{"compound": "In7GaP8 (indium gallium phosphide)", "space_group": "F-43m", "method": "GW (G0W0 from r2SCAN)", "quasi-particle pole strength at the valence band top": 0.76, "Z_CBM": 0.78, "theoretical SOC-corrected band gap [eV]": 1.43}